Computed values

Compound	Space group	Theory	n(589 nm) at 42° from the a axis	Index of refraction at 589 nm for light polarized almost perpendicular to the ac-plane	Index of refraction at 589 nm for light polarized 45° from the c-axis
monoclinic Cu(O2)F2	No. 12	r2SCAN+rVV10 shifted to the HSE06 gap	1.41	1.55	1.62